DFT results

compound	symmetry	functional	bulk modulus [GPa]
Pb3S2Se	P-3m1, trigonal	MACE-MPA-0 (machine-learned potential)	47